Simulation summary

According to DFT-PBEsol, a (10-10)-oriented surface of BaPdAg2In4 (R-3m, no. 166) (5.4 Å film) has a WF of 3.65 eV.
At the DFT-HSE06 level, the (100) surface of TiCu3 (Pmmn) (8.5 Å film) shows a WF of 4.57 eV.
At the optB86b-vdW level, P substituting for S (3-fold site) in a sheet of Pd3V2S8 (12.5% P) shows a WF of 6.55 eV.
According to DFT-HSE06, the (10-11) surface of YTi6Sn4 (R-3m) (9.6 Å film) has a WF of 3.80 eV.
At the DFT-PBEsol level, a (110)-oriented surface of Au8Zn2Sn (C2/m, no. 12) (7.7 Å film) (remark: doubtful: the cells may differ in a second way, such as a distortion that only some of them made, so their differences needn't come from the stated change) shows a WF of 4.58 eV.
At the HISS level, a (100)-oriented surface of BaAg2InSe4 (I-42m, no. 121) (10.8 Å film) shows a WF of 6.27 eV.
According to DFT-PBEsol, a (10-10)-oriented surface of GdPt2In (P63/mmc, no. 194) (3.9 Å film) has a WF of 3.69 eV.
According to r²SCAN+rVV10, a (0001)-oriented surface of MgCu2Zn4 (R-3m, no. 166) (12.4 Å film) has a WF of 3.98 eV.